Simulation summary

Within DFT-PBEsol, a neutral Cs vacancy in CsK3Cu2P2 in Pm (32-atom cell) is found to have a net spin magnetization integrated over the cell of 0.999 μB and a highest spin moment of any atom of 0.045 μB.
A neutral missing rhenium atom (V_Re) in Sr2CoReO6 in No. 14 (40-atom cell) was studied in WC (remark: not the ground state), where its net spin magnetization integrated over the cell equals 11.07 μB and its highest spin moment of any atom equals 2.640 μB.
A nitrogen-for-oxygen substitution (N_O) in rhombohedral YOCl (1 in 8) was studied in r2SCAN+D3(BJ), where its net spin magnetization integrated over the cell equals 1 μB and its highest spin moment of any atom equals 0.729 μB.
Within HLE17, a neutral missing potassium atom (V_K) (site 1 of 2) in K2NaInI4 in No. 10 (32-atom cell) is found to have a net spin magnetization integrated over the cell of 1 μB and a highest spin moment of any atom of 0.284 μB.
A sulfur-for-phosphorus substitution (S_P) (site 2 of 3) in Al7P3AsSb3 in No. 160 (1 in 9) was studied in DFT-PBEsol (remark: doubtful: it relaxed to a cell whose proportions differ from the given one's by over 8%), where its net spin magnetization integrated over the cell equals 0.345 μB and its highest spin moment of any atom equals 0.011 μB.
Within r2SCAN+D3(BJ), S substituting for Br in NbBr2I2 in Immm (1 in 12) is found to have a net spin magnetization integrated over the cell of 1 μB and a highest spin moment of any atom of 0.534 μB.
Within PBEsol+U, a chromium-for-vanadium substitution (Cr_V) in Y2VO5 in No. 15 (1 in 4) is found to have a net spin magnetization integrated over the cell of 5 μB and a highest spin moment of any atom of 1.890 μB.
A platinum-for-germanium substitution (Pt_Ge) in GeBi2Te4 in No. 166 (1 in 4) was studied in BEEF-vdW (remark: doubtful), where its net spin magnetization integrated over the cell equals 0.136 μB and its highest spin moment of any atom equals 0.036 μB.